Calculated properties

the gas-phase ion-pair formation e⁻ + MoCpMe2 → MoMe2⁺ + Cp⁻ + e⁻ / ωB97M-V//ωB97X-D3(BJ) (remark: not checked against measurements; a ground state's spin is unsure) / thermochemical threshold energy at 0 K: 8.86 eV
ligand-exchange pathway from Zn(C2H5)2 + Al(CH3)3 to Zn(C2H5)(CH3) + Al(C2H5)(CH3)2 in the gas phase / CCSD(T)//ωB97X-D3(BJ) (remark: not checked against measurements) / reaction enthalpy at 298 K: -0.9 kJ/mol
reaction CoCp2* → Co(cyclo[CCHCHCHCH])(Cp)* + H* on Al/Co-terminated CoAl(110) / harmonic transition-state theory on rev-vdW-DF2 (remark: this method missed its lab check on barriers; the program warned about an electronic state) / log10 of the forward rate constant in s⁻¹ (200 °C): 12.8 / log10 of the forward rate constant in s⁻¹ (300 °C): 13.0 / log10 of the forward rate constant in s⁻¹ (400 °C): 13.0
gas-phase ion-pair formation e⁻ + MeSO3H → SO2(OH)⁻ + CH3⁺ + e⁻, parent molecule: methanesulfonic acid / ωB97M-V//ωB97X-D3(BJ) (remark: not checked against measurements) / thermochemical threshold energy at 0 K: 9.76 eV
perovskite modification of SrTiO3, (110) film at -0.5% biaxial strain, space group C2/m, pseudocubic axes a ≤ b / DFT (LDA) (remark: the same calculation in PBEsol on the r2SCAN+rVV10 structure missed its lab check) / optical permittivity along a: 6.34 / optical permittivity along b: 6.38 / optical permittivity along c: 6.33
zinc-blende carborundum, Co substitutional on C (Co(C)), with the pure elements as reservoirs / rev-vdW-DF2 with HSE06 band edges (remark: not checked against measurements) / formation energy with Fermi level in mid gap: 3.61 eV / most stable charge with Fermi level in mid gap: 1 e
fluorine substituting for oxygen in amorphous indium gallium oxide with In:Ga = 1:1, mean over sites / DFT-HSE06 (remark: a learned potential made the glass; not checked against measurements; the sites that gave a value needn't be typical) / reaction energy of filling the O vacancy (negative if favourable) (from ½F2, charge 0 when empty and +1 when filled, Fermi level at the conduction band minimum): -4.26 eV / reaction energy of filling the O vacancy (negative if favourable) (from ½F2, charge +2 when empty and +1 when filled, Fermi level at the conduction band minimum): -4.41 eV
clean Ru(0001), reaction Hf(NMe2)4 → Hf(NMe2)3* + NMe2* (Hf(NMe2)4 = tetrakis(dimethylamido)hafnium) at a full inhibitor layer of acetylacetone (enol) (bound by Hacac → C5H7O2* + ½ H2; 2.5 per nm²), less one molecule per cell,, 1.57 nm² cell, gas at 10 Pa / transition-state theory on optB88-vdW//r²SCAN+rVV10 (remark: not checked against measurements; from a constrained structure, not a true saddle; the inhibitors move aside, over an unknown barrier; with estimated vibrations) / log10 of the rate constant of the reaction from the adsorbed state in s⁻¹ (250 °C): -7.2
a free-standing (011) film of 8 cation layers cut from polar orthorhombic (Pca21) HfO2, polar axis c, with 2 × (OH⁻ added on the positive face and H⁺ added on the negative face) per 37 Å² cell / one-shot HSE06 on r²SCAN+rVV10 orbitals and geometries (remark: not checked against measurements; it may have no barrier to the lower form; sensitive to the arrangement of H; only metastable; the k-mesh can miss a band edge) / ionisation energy (polarization's positive face): 6.82 eV / ionisation energy (polarization's negative face): 6.12 eV / electron affinity (polarization's positive face): 1.80 eV / electron affinity (polarization's negative face): 1.09 eV / calculated band gap (counting any surface states): 5.0 eV
gaseous MgH(NH2), name: amidohydridomagnesium / ωB97M-V//ωB97X-D3(BJ) / N 2p share of the orbital emptied by vertical ionization: 98 % / root-mean-square radius of the orbital emptied by vertical ionization: 1.1 Å
amorphous phase of In-Ga-Zn-O with 2:1:3 cation stoichiometry, O atom (bonded to 1 Ga and 3 Zn; 2.89 Å from the defect) at an O vacancy holding one H (charge +1; as H on metal; the missing O was bonded to 1 In and 2 Zn; nearest metals Zn at 2.0 Å, Zn at 2.2 Å, In at 2.5 Å, Zn at 3.0 Å and In at 3.1 Å) / DFT-r2SCAN (remark: such values missed their lab check; a learned potential made the glass) / quadrupole coupling C_Q of ¹⁷O: -3.44 MHz / field-gradient asymmetry η: 0.60
wurtzite aluminium nitride, C substitutional on N (C(N)), charge +2, spin 1/2, about Cs symmetry, nucleus: Al with 3 N at 1.85 to 1.88 Å and 1 C at 1.95 Å, 1.95 Å from the atom with the most spin / PBEsol on HSE06 geometries (remark: this charge is never the stable one; the ground state is unsure) / quadrupole coupling eQVzz/h of ²⁷Al: 4.93 MHz / net spin on the atom (in its Voronoi cell): 0.007 electrons
CH3C(CH3)C(CH3)CH3 on Al-terminated RuAl(100) / RPBE//rev-vdW-DF2 (remark: the same calculation in rev-vdW-DF2 missed its lab check) / adsorption energy (negative if bound): 0.57 eV / formation energy (against CH4(g) and H2(g)): 5.81 eV
wurtzite Al0.75Sc0.25N with Ti on 12.5% of the cation sites and compensating vacancies on 4.17% of the cation sites, stress-free, one quasi-random Al28Sc12Ti6N48 cell, single domain / DFT-r2SCAN (remark: not checked against measurements) / elastic constant C11: 295 GPa / elastic constant C12: 157 GPa / elastic constant C13: 124 GPa / elastic constant C33: 156 GPa / elastic constant C44: 112 GPa
perovskite PbTiO3, (001) film at -1% biaxial strain, space group P4mm, pseudocubic axes a ≤ b / r²SCAN+rVV10 (remark: not checked against measurements; functionals give different space groups; the cell is polar, so this may be a frozen ferroelectric's response) / ionic polarization from formal charges: 49.9 μC/cm²
reaction [Ru(H2O)6]³⁺ + CH3O3S⁻ ⇌ [Ru(CH3O3S)(H2O)5]²⁺ + H2O in aqueous solution, ligand, in any protonation state: methanesulfonate / ωB97M-V/C-PCM//B3LYP-D4 with no outer waters (remark: the same calculation in ωB97M-V/SMD missed its lab check) / log10 of the binding constant at 25 °C: 14.0
the asymmetric 40.5° grain boundary (5 -14 3)/(-5 -13 6) (Σ23) in CsCl-type RhAl / RPBE (remark: not checked against measurements) / grain boundary energy: 1.46 J/m²
a-SiO2 (4.1 OH/nm²), reaction O-H* + MoO2Cl2 → O-MoO2Cl* + HCl at a full inhibitor layer of trimethoxy(phenyl)silane (bound by SiPh(OMe)3 + H* → SiC8H11O2* + CH4O; 2.1 per nm²), less one molecule per cell,, 1.45 nm² cell / r²SCAN+rVV10 (remark: one patch of a glass that a learned potential made; the reference layer relaxed to a lower form; the slab has a lower form) / Bader charge of the reacting O atom at the transition state: -1.42 e / Bader charge of the reacting H atom at the transition state: 0.49 e / Bader charge of the reacting Mo atom at the transition state: 2.61 e / Bader charge of the reacting Cl atom at the transition state: -0.55 e
gas-phase reaction [ZnCl(OiPr)]2 → 2 ZnCl(OiPr) / r²SCAN-D4//PBE0-D3(BJ) (remark: not checked against measurements) / dissociation enthalpy at 298 K: 185.5 kJ/mol
clean (100)-oriented TiN surface, reaction HfCl4 → HfCl4* (between the inhibitors) at a full inhibitor layer of ethanol (bound by EtOH → C2H5O* + ½ H2; 6.7 per nm²), less one molecule per cell,, 1.78 nm² cell / rev-vdW-DF2//r²SCAN+rVV10 (remark: not checked against measurements; the top may be a constrained point on the way into the layer) / transition-state energy (relative to the separated reactants): -0.19 eV / activation barrier (from the adsorbed state): 0.26 eV
reaction Ta(CF3)Cl4(g) + e⁻ → TaCl4⁻(g) + CF3(g) / r²SCAN-D4//ωB97X-D3(BJ) (remark: not checked against measurements; a ground state's spin is unsure) / thermochemical threshold energy at 0 K: 0.41 eV
sixfold-coordinated site on ScF3(100), reaction Sc* + 3 F* + 2 CH4(g) → Sc vacancy + ScF(CH3)2(g) + 2 HF(g) at a top Sc atom (originally bonded to 6 F), 1.62 nm² cell / HSE06-D3(BJ)//r²SCAN+rVV10 (remark: r2SCAN+rVV10 missed its lab check on which materials etch; includes a rearrangement of the surface; the vacancy's form may be peculiar to r2SCAN+rVV10) / overall reaction energy per atom removed: 10.21 eV
gaseous S(OH)2, name: dihydroxosulfur / CCSD(T)//ωB97X-D3(BJ) (remark: not checked against measurements; spin-contaminated; the ion is at best metastable) / anion vertical detachment energy: 2.37 eV
atomic O adsorbed on Ir(111), with a quarter layer of O in fcc hollows (2×2), coverage 0.98 per nm² / rev-vdW-DF2 / shortest bond from adsorbate O to surface Ir: 2.02 Å